Simulation summary

Calculations on rhombohedral Ag2SnSe2 (space group R-3m) with r2SCAN meta-GGA yield an average Bader volume per Ag atom of 19.4 Å³, an average Bader volume per Sn atom of 22.8 Å³ and an average Bader volume per Se atom of 26.4 Å³.